Simulation summary

Task: estimate the ωB97X-D3(BJ) result for the transition state of the gas-phase reaction Hf(MeCp)2(CH3)2 + cyclo[NHSiH2NHSiH2] → Hf(NHSiH2NHSiH2(cyclo[C(CH3)CHCHCHCH]))(MeCp)(CH3)2 (singlet path; second reactant: a molecular model of a silazane ring of two Si; surface modeled: silicon nitride).
Answer: Hf-C distance (breaking bond) 2.64 Å, Hf-C Mayer bond order (breaking bond) 0.61, Si-N distance (breaking bond) 2.06 Å, Si-N Mayer bond order (breaking bond) 0.57, Hf-N distance (forming bond) 2.22 Å and Hf-N Mayer bond order (forming bond) 0.66